| crystal | symmetry | functional | formation energy [eV per atom] | observed |
|---|---|---|---|---|
| Rb2Zn3(SeO3)4 | P21/c | DFT (PBE) | -1.22 | - |
| V₄O₇ | P-1, no. 2 | DFT (PBE) | -2.34 | formation enthalpy -635 kcal/mol, or -2.5 eV/atom (298 K) |
| avicennite (Tl₂O₃) | - | LAK | -0.75 | formation enthalpy -394.6 kJ/mol, or -0.818 eV/atom (298.15 K) |
| EuB₆ | Pm-3m, no. 221 | PBE0 | -0.49 | - |
| rock-salt RbCl | - | r2SCAN+D3 | -2.29 | formation enthalpy -430.5 kJ/mol, or -2.231 eV/atom (298 K) |
| BaPd(IO3)4 | P1 | r2SCAN+D3 | -0.76 | - |
| 1:2 ordered perovskite Ba₃MgTa₂O₉ | - | RPBE | -2.83 | - |
| NaMnF3 | Pnma | B3LYP | -3.03 | - |